Calculated properties

amorphous SiO2 surface bearing 4.1 OH groups per nm², reaction O-H* + MoO2Cl2 → O-MoO2Cl* + HCl at a full inhibitor layer of butyltrihydroxysilane (bound by Si(nBu)(OH)3 + H* → SiC4H11O2* + H2O; 2.8 per nm²), supercell area of 1.45 nm² by r²SCAN+rVV10 (remark: not checked against measurements; one patch of a glass that a learned potential made; the separated products may be too high; the slab has a lower form) → net reaction energy with reactants and products at infinite separation 0.38 eV